Calculated properties

Formula  Space group  Case  Functional  Remark  Result
aluminum nitride (AlN)  -  Be_Al–v_Al pair, spin magnetic moments of 1 and 0 μB in charge states -1 and -2, respectively  HSE06 + one-dimensional multiphonon theory  the spin is unsure; may be a broken-symmetry spin state; the pair isn't bound at some charges; from an extrapolated curve; other routes probably dominate; such values missed their lab check badly, and real capture can be far faster  direct multiphonon-emission cross section for valence-band hole capture at 300 K, q = -2 8.4e-21 cm²; direct multiphonon-emission cross section for valence-band hole capture at 150 K, q = -2 1.1e-20 cm²; direct multiphonon-emission cross section for valence-band hole capture at 450 K, q = -2 1.3e-20 cm²; hole capture coefficient C_p at 300 K by direct multiphonon capture, initial charge state -2 7.8e-14 cm³/s; E_a(σ_p) near 300 K, q = -2 before capture 0.01 eV
Mo  Im-3m  interstitial He, most stable site, He next to 4 Mo  DFT-r2SCAN  -  nearest He–Mo separation 1.93 Å; distance from He to the nearest ideal Mo lattice site 1.76 Å
V_O with 2 added H near the a-SiO₂/a-InGaZnO₄ interface  -  z = 1.3 Å into amorphous InGaZnO₄, with z = 0 at interface 1  DFT-HSE06  one site in one model; a lower structure may be missing; not checked against measurements  E_B (positive = exothermic binding) from 2 atomic H, same charge +2 on both sides of the reaction 5.53 eV; energy released on binding 2 free H atoms, for E_F = E_CBM of amorphous InGaZnO₄ 5.53 eV
hydrogenated amorphous silicon carbonitride (SiCN:H) with 39% H (modelled as Si36N22C28H54)  -  reaction Si-CH3 + NH3 → Si-NH2 + CH4 of one molecule with one Si-CH3 bond, at one 1.85 Å bond picked for a low product, with the attacked Si bonded to 2 N and 2 C, and the leaving C to 3 H and 1 Si at angles of 108°, 110° and 114° to the bond, at the transition state  r2SCAN+rVV10  the glass is a bond-switching model  imaginary normal-mode frequency with the remainder of the glass matrix immobilized 1298 cm^-1; Si–C distance for the scissile bond (attacked to departing atom) 2.39 Å; distance from the molecule-derived N to the attacked Si site 1.83 Å; interatomic distance between the reacting molecule's N and the migrating H 1.18 Å; interatomic distance between the departing C and the migrating H 1.49 Å
silicon (Si)  -  Zn_Si–Zn_Si pair, charge -1, spin 1/2, about C2h symmetry, nucleus: Si with 4 Si at 2.33 to 2.36 Å, 2.33 Å from the atom with the most spin, mean of 4 alike  r2SCAN on HSE06 geometries  probably depends on the cell's size; the isotropic part lacks core polarization  isotropic ²⁹Si hyperfine parameter A_iso 2.06 MHz; anisotropic part b of the silicon-29 hyperfine interaction (where A∥ = a + 2b) -0.80 MHz
cubic calcium fluoride (CaF₂)  Fm-3m  Al_Ca  DFT-r2SCAN  -  shortest Al–F bond length, q = +1 1.75 Å; Al dopant offset from the lattice site at q = +1 0.07 Å
aqueous [Mn(C2H4NO2)(H2O)4]⁺  -  octahedral, sextet, ligand bound by 1 amine N and 1 carboxyl O; ligand, in any protonation state: glycinate  ωB97M-V/SMD//B3LYP-D4 with 12 explicit outer waters  -  total intrinsic atomic orbital (IAO) charge on the outer waters 0.22 e
bare W(110) surface  -  reaction Hf(NMe2)4 → C8H23HfN4* + H* (by C-H scission; Hf(NMe2)4 = tetrakis(dimethylamido)hafnium) at a full inhibitor layer of pyrrole (bound by pyrrole → C4H4N* + ½ H2; 4.7 per nm²), less one molecule per cell,, in-plane cell area 1.48 nm², pressure of the gas 10 Pa  transition-state theory on optB88-vdW//r2SCAN+rVV10  not checked against measurements; with estimated vibrations  log k (base 10, k in s⁻¹) for the surface reaction from the adsorbed state at 250 °C 2.0